{"compound": "hydroxylated m-HfO₂(1̄11) slab with 2.3 singly coordinated and 2.3 bridge-bonded OH groups per nm² of surface", "system": "C atom (in C4H12N2Sb; bonded to 3 H and N; 1.2 Å above the adsorbate-free surface's top heavy atom) of the adsorbed product of the step O-H* + Sb(NMe2)3 → O-Sb(NMe2)2* + HNMe2, coverage 0.76 × 10¹⁴ cm⁻²", "method": "r²SCAN+rVV10", "remark": "the product may have lower forms", "shortest C-H bond distance [angstrom]": 1.09, "max. C-H bond distance [angstrom]": 1.10, "d(C–N) [angstrom]": 1.49}
{"compound": "hydroxylated m-ZrO₂(001) at a bridging OH coverage of 7.5 nm⁻²", "system": "C atom (in C9H17N2Zr; bonded to 3 H and N; C-N 1.45 Å; one of 2 alike) of the adsorbed product of the step O-H* + ZrCp(NMe2)3 → O-Zr(C5H5)(NMe2)2* + HNMe2, coverage 0.93 × 10¹⁴ cm⁻²", "method": "r²SCAN+rVV10", "remark": "the product may have lower forms", "shortest C-H bond distance [angstrom]": 1.08, "max. C-H bond distance [angstrom]": 1.11, "height above the topmost non-hydrogen atom of the adsorbate-free surface [angstrom]": 1.5}
{"compound": "bare β-Si3N4(0001)", "system": "C atom (bonded to 3 H and Pt; C-Pt 1.99 Å) of intact adsorbed Pt(MeCp)Me3, coverage 0.67 per nm²", "method": "r²SCAN+rVV10", "remark": "the surface is metastable, as it has a lower form; partly dissociated, with a bond stretched by over 18%; at best metastable, as a reacted form is lower", "shortest C-H bond distance [angstrom]": 1.09, "max. C-H bond distance [angstrom]": 1.11, "height above the topmost non-hydrogen atom of the adsorbate-free surface [angstrom]": 1.6}
{"compound": "clean TiN(100)", "system": "C atom (bonded to 3 H and Al; one of 2 alike) of intact adsorbed AlHMe2, coverage 0.86 × 10¹⁴ cm⁻²", "method": "r²SCAN+rVV10", "shortest C-H bond distance [angstrom]": 1.09, "max. C-H bond distance [angstrom]": 1.10, "d(C–Al) [angstrom]": 1.98, "height above the topmost non-hydrogen atom of the adsorbate-free surface [angstrom]": 2.7}